First-principles data

* AgOF (P21/c): TASK calculated bandgap 0.21 eV
* Ba7Nb4MoO20 (P3m1), start: r²SCAN: GW (G₀W₀@r²SCAN) calculated bandgap 4.67 eV